{"compound": "TiB2O5", "space_group": "Amm2, No. 38", "method": "r²SCAN+rVV10", "remark": "without LO-TO splitting", "highest optical phonon frequency at Γ [cm⁻¹]": 1420}
{"compound": "Na2SnO2", "space_group": "P212121", "method": "an independent-particle absorption spectrum (r²SCAN+rVV10, shifted to HSE06's gap)", "birefringence Δn at 589 nm": 0.197, "RI at 589 nm": 2.15, "theoretical blueshift of the optical absorption onset from the electronic band gap [eV]": 0.05}
{"compound": "PdAl5", "space_group": "I4/mcm", "method": "phonons alone in r²SCAN, at 300 K", "electron MFP at 300 K from r²SCAN [nm]": 13.4}
{"compound": "Pb2Zr2AsS2", "space_group": "R-3m, No. 166", "method": "r²SCAN+rVV10", "magnetization M [μB/atom]": 0.00}
{"compound": "Cs3MoN3", "space_group": "C2/m", "method": "r2SCAN meta-GGA", "magnetization M [μB/atom]": 0.00}
{"compound": "AlNaSe2", "space_group": "I-42d, No. 122", "method": "r²SCAN+rVV10", "lowest Γ-point optical vibrational wavenumber [cm⁻¹]": 62, "maximum phonon frequency ω_max at Γ (with NAC) [cm⁻¹]": 421, "mean wavenumber of the polar vibrational modes [cm⁻¹]": 139}
{"compound": "CaCN2", "space_group": "R-3m, No. 166", "method": "r²SCAN+rVV10", "electron band mass [mₑ]": 0.60}
{"compound": "V2NbAlO9", "space_group": "C2/m, No. 12", "method": "r2SCAN meta-GGA", "volume [Å³/atom]": 11.8}